Calculated properties

SrAgZn2In (Imm2, orthorhombic); DFT (r2SCAN); resistivity–mean free path product along the worst axis 16.3 ×10⁻¹⁶ Ω m²